NbMo3S4Se4 (space group Pm)
functional: DFT (r2SCAN)
density of states within about 0.4 eV of the Fermi level: 0.297 states/eV per atom